{"compound": "Cd3Ag", "space_group": "Cmmm", "method": "LDA", "lowest optical-branch frequency at the BZ center (negative for an imaginary mode) [cm-1]": 66.97}
{"compound": "Hg3Mg4Se7", "space_group": "R3", "method": "PET-OMat-S (machine-learned potential)", "V/N [Å^3/atom]": 28.5}
{"compound": "In4BSb5", "space_group": "Imm2", "method": "r2SCAN+SOC", "density of states N(E) averaged over approximately EF ± 0.2 eV [states/eV per atom]": 0.038}
{"compound": "MgRuO4", "space_group": "P2/c", "method": "MACE-MPA-0 (machine-learned potential)", "V/N [Å^3/atom]": 11.2}
{"compound": "TaPt6Al", "space_group": "P4/mmm", "method": "PET-OMat-S (machine-learned potential)", "V/N [Å^3/atom]": 15.5}
{"compound": "In4N2PBi", "space_group": "P3m1", "method": "r2SCAN", "ΔEf [eV per atom]": 0.08}
{"compound": "Pb4SnSTe4", "space_group": "R-3m", "system": "+1% biaxial strain in the (10-10) plane", "method": "HSE06", "strain perpendicular to the (10-10) plane [%]": -0.842}
{"compound": "Ga3AlN2P2", "space_group": "Cmm2", "method": "PBEsol", "remark": "doubtful: differences from other cells or methods may come from unequal k-meshes, smearings or other settings", "lowest optical-branch frequency at the BZ center (negative for an imaginary mode) [cm-1]": 120.8}
{"compound": "NbV2Au9", "space_group": "P-3m1", "method": "r2SCAN", "magnetic moment [μB per atom]": 0.80}
{"compound": "WRhAl", "space_group": "P3_112", "method": "SevenNet-l3i5 (machine-learned potential)", "remark": "without LO-TO splitting", "highest phonon wavenumber at q = 0 (without LO–TO splitting) [cm-1]": 315}
{"compound": "InB4P4Sb", "space_group": "I-4", "system": "on the lattice of GaB4P4Sb", "method": "r2SCAN", "calculated Eg [eV]": 1.21}
{"compound": "MgZrGa2", "space_group": "P4/mmm", "method": "MS2", "calculated Eg [eV]": 0.00}
{"compound": "Ag3BiS4", "space_group": "I-42m", "method": "r2SCAN", "remark": "without LO-TO splitting", "highest phonon wavenumber at q = 0 (without LO–TO splitting) [cm-1]": 260}
{"compound": "Sc2Hf2O5Se2", "space_group": "I4/mmm", "method": "PBEsol", "remark": "doubtful", "εs": 24.0}
{"compound": "TiRuCN", "space_group": "R-3m", "method": "N12", "density of states N(E) averaged over approximately EF ± 0.2 eV [states/eV per atom]": 0.734}
{"compound": "GaVO4", "space_group": "I-4", "method": "PBEsol", "remark": "without LO-TO splitting", "highest phonon wavenumber at q = 0 (without LO–TO splitting) [cm-1]": 984}